First-principles data

Crystal  Space group  Method  Volume per atom [Å³ per atom]
Al₃PtNb₂  Cmmm  PBEsol  16